Task: estimate the HSE06 + one-dimensional multiphonon theory result for C on O's site next to Si on Hf's site in monoclinic HfO2 [P21/c] (on the O site with 4 Hf neighbours at a mean 2.20 Å, net spin 0 μB at charge +2 and 1 μB at charge +1, in a metastable form at charge +2) (remark: it has rearranged away from the named sites; one charge is never the lowest (negative U); from an extrapolated curve; other routes probably dominate; depends on where the coupling is taken; such values missed their lab check badly, and real capture can be far faster).
Answer: direct multiphonon electron capture cross-section at room temperature, charge state +2 5.2e-23 cm², direct multiphonon electron capture cross-section at 150 K, charge state +2 3.7e-24 cm², direct multiphonon electron capture cross-section at 450 K, charge state +2 9.4e-22 cm², direct multiphonon rate coefficient for electron capture at room temperature into the defect with initial charge q = +2 4.8e-16 cm³/s and activation energy of the electron capture cross-section near 300 K, charge state +2 0.16 eV

Q: What does HSE06 give for oxygen-vacancy–hydrogen complex near the interface of an amorphous La2O3 film on amorphous SiO2 (1.6 Å into the a-SiO2 from interface 1) (remark: one site in one model)?
A: The total spin magnetization in charge state 0 is 1 Bohr magnetons, the shortest bond distance from the H atom, to a neighbouring Si, charge state 0 is 1.470 Å, the IAO-based partial atomic charge on H at total charge 0 is -0.17 e and the max. Hirshfeld spin per atom (Si, q = 0) is 0.49 Bohr magnetons.

Task: estimate the PBEsol at r2SCAN's lattice result for a pair made of a P dopant on a Si site and a Ga dopant on a Si site in 4H-SiC (4H polytype, charge 0, Cs symmetry, atom: the defect's P, with 4 C as neighbours).
Answer: Einstein frequency along the stiffest axis (all other atoms fixed) 530 cm^-1

Task: estimate the r2SCAN result for (Be, Ge) co-doped layered hexagonal GaN with 25% Be and 25% Ge on the cation sites, layers held flat (fully relaxed, single Ga24Be12Ge12N48 SQS) (remark: not checked against measurements).
Answer: ΔE vs. wurtzite (B4) 461.9 meV per formula unit

Task: estimate the rev-vdW-DF2 result for the reaction CH3C(CH)CH2* → CH3C(CH)CH* + H* on Al/Cu-terminated θ-CuAl2(101) (remark: not checked against measurements; the surface itself rearranges).
Answer: ΔE of reaction with adsorbates at infinite separation 0.31 eV

Task: estimate the result of a mean-field microkinetic model on rev-vdW-DF2 (worse than guessing on published processes) for thermal ALD of Ir on Ir(100) from Ir(CH2CHCH2)3, then H2 (doses: 10 Pa for 2 s then 100 Pa for 10 s, with 5 s purges) (remark: this model missed its lab check; the model has no sink for the precursor's carbon, so any that stays limits growth; the precursor may go on decomposing, so the real window may end far lower; the film may be impure).
Answer: ALD window start temperature (temperature scan 50 to 400 °C) 275 °C

Task: estimate the PBEsol at r2SCAN's lattice result for a pair made of a P dopant on a Si site and a P dopant on a Ge site in zinc-blende SiGe [No. 216] (chemically ordered alloy, defect charge 0, point group C_3v).
Answer: mean phosphorus–silicon neighbour distance (3 neighbours), defect's P nearest to Si, 64-site cell, single-k-point sampling 2.283 Å and mean phosphorus–germanium neighbour distance (3 neighbours), defect's P nearest to Ge, 64-site cell, single-k-point sampling 2.374 Å

Q: What does r2SCAN give for InSb (F-43m) with Be on 6.25% of the In sites (9.0×10²⁰ cm⁻³) (periodic array of neutral dopants, at the undoped r2SCAN+rVV10 lattice, site symmetry -43m) (remark: not checked against measurements)?
A: The average bond length around Be is 2.521 Å, the distance of Be from the ideal lattice position is 0.00 Å and the mean nearest-neighbour distance at the substitution site in the pristine host is 2.824 Å.

Task: estimate the r2SCAN on HSE06 geometries result for a pair made of the O self-interstitial and a W dopant on a Hf site in ZrHfO4 [No. 7] (polar orthorhombic phase, Hf and Zr in alternate (001) planes, charge -2, spin 1, about C1 symmetry, nucleus: O with 1 W at 2.08 Å, 2 Zr at 2.13 to 2.30 Å and 1 Hf at 2.24 Å, 2.08 Å from the atom with the most spin) (remark: in a test radical the isotropic part was over 25% off the all-electron value).
Answer: ¹⁷O hyperfine coupling (Axx + Ayy + Azz)/3 -3.72 MHz and electron–nuclear dipolar coupling constant T for ¹⁷O (A∥ = A_iso + 2T) 2.44 MHz

Task: estimate the rev-vdW-DF2 result for the band of the antisymmetric Si-C stretch of C bonded to four Si (mixed with the rock of SiH3 bonded to C; the lower in wavenumber of 2 such; 2 modes per cell) at the reacting site after the step Si2H6(g) → SiH3* + SiH3* (at the two atoms of one dimer (bare Si and bare C)) on Si(001)-2×1 with adsorbed H on all spectator sites (2.4 nm² per periodic cell) (remark: not checked against measurements; the product may have lower forms; less sure, as it couples to atoms that were held).
Answer: IR intensity per cell with the field normal to the surface 0.8 km/mol

Task: estimate the r2SCAN with semicore states result for an In atom (bonded to 5 O at 2.06 to 2.41 Å) in amorphous In2O3 (defect-free, quenched sample 6) (remark: such values missed their lab check, which had only other elements; a learned potential made the glass).
Answer: nuclear quadrupole interaction constant C_Q(¹¹⁵In) 258 MHz

Q: What does r2SCAN give for Ga-site Sn near the a-Al2O3/a-InGa3Zn2O8 interface (at a depth of 0.7 Å in amorphous InGa3Zn2O8 from interface 1, 4-fold coordinated by O) (remark: one site in one model; one charge is only metastable; the glass itself may hold the carrier; includes a wider rearrangement of the stack; not converged with the cell's size; the same calculation in HSE06 missed its lab check)?
A: The thermodynamic transition level ε(+1/-1) relative to the valence band maximum of amorphous InGa3Zn2O8 is 1.88 eV.

Q: What does HSE06 give for a zinc–tellurium divacancy in sphalerite ZnTe (charge-state-specific ground-state geometry) (remark: not checked against measurements)?
A: The lowest principal elastic dipole moment at charge 0 (positive sign: defect expands the lattice) is -0.5 eV, the second-largest principal component of the elastic dipole tensor for charge state 0 (positive if the defect expands the lattice) is 1.9 eV and the highest principal component of the elastic dipole tensor, P_max (charge state 0, positive for expansion of the host) is 1.9 eV.

Q: What does r2SCAN+rVV10 give for the reaction Cu(THF)* + Cl* → Cu vacancy + CuCl(THF)(g) at a top Cu atom (originally bonded to 3 Cl) on CuCl(110) (1.60 nm² cell) (remark: not checked against measurements; the whole slab distorted, so it may not be the real surface)?
A: The desorption energy of the volatile etch product is 2.23 eV.

Task: estimate the LAK with a full core hole on r2SCAN geometries result for an O atom (neighbours In at 2.07 Å (which has 5 O), In at 2.18 Å (6 O), In at 2.18 Å (6 O); 1.93 Å from the defect) at an O vacancy (charge +2; the missing O was bonded to 4 In; nearest metals In at 2.1 Å, In at 2.2 Å, In at 2.5 Å, In at 2.7 Å and In at 3.0 Å) in a-In–Ga–Zn–O with cation ratio In:Ga:Zn = 10:1:1 (broadened by 1 eV, energy scale aligned to the experimental peak of ZnO) (remark: such values missed their lab check; a learned potential made the glass; includes a lasting rearrangement of the glass).
Answer: photon energy at which the O K-edge absorption cross section first reaches 0.25 Mb 531.09 eV, centroid energy of the O K-edge absorption spectrum between 528 and 548 eV 538.36 eV, O K-edge XANES peak energy (peak 1 of 4) 532.8 eV, E_peak (O K-edge XAS, 2nd of 4 peaks) 537.0 eV, photon energy at the 3rd of 4 O K-edge absorption maxima 539.9 eV and position of the 4th of 4 absorption peaks at the O K edge 544.8 eV

Task: estimate the HSE06 on r2SCAN geometries result for an In atom (with a share of the trapped electrons; neighbours O at 2.13, 2.25 and 2.27 Å; nearest metal Zn at 3.07 Å; 2.42 Å from the defect) at interstitial H (charge -1; as a hydroxyl; nearest metals In at 2.4 Å, Zn at 2.5 Å, Zn at 2.5 Å, In at 2.6 Å and Zn at 3.4 Å) in amorphous indium-zinc oxide (1:2 In:Zn) (remark: such values missed their lab check, which had only other elements; a learned potential made the glass; it may ionize in a larger cell; metals trap two of the electrons, and in HSE06 such forms are almost never as stable as charge +1).
Answer: nuclear quadrupole interaction constant C_Q(¹¹⁵In) -308 MHz and EFG tensor asymmetry 0.43